DFT-PBEsol gives In5AgSeS7 (space group R3m) an E_f of -0.54 eV/atom.
DFT-PBEsol gives Cu3Ga2Sn (space group Amm2) an E_f of 0.05 eV/atom.
DFT (r2SCAN) predicts that Ca2ZrPdO6 (space group Fm-3m) has an E_f of -2.55 eV/atom.
PET-OMat-S (machine-learned potential) predicts that B20 cobalt monogermanide has an E_f of -0.21 eV/atom.
mBEEF predicts that Pt3PdIn2 (space group P4/mmm) has an E_f of -0.30 eV/atom.
hybrid DFT (HSE06) gives SrHfTeO6 (space group P312) an E_f of -2.50 eV/atom.
DFT (r2SCAN) predicts that Ru3CuPtNi7 (space group Pmmm) (remark: doubtful: it includes the strain energy of another functional's geometry) has an E_f of 0.19 eV/atom.
DFT (LDA) gives dibarium trisilicate (space group C2/m) (remark: doubtful: it includes the strain energy of another functional's geometry) an E_f of -3.11 eV/atom. In experiments on Ba2Si3O8 (P21/c), the formation enthalpy is -965.4 kcal/mol (298 K).
MS-PBEl gives CrMn3 (space group Pm-3m) an E_f of 0.32 eV/atom.
hybrid DFT (HSE06) predicts that La2GaO2 (space group I4/mmm) has an E_f of -2.41 eV/atom.
DFT (r2SCAN) predicts that UNi4Al (space group F-43m) has an E_f of -0.31 eV/atom.
DFT (r2SCAN) gives Sc4Pd4SnPb (space group P4/mnc) an E_f of -0.87 eV/atom.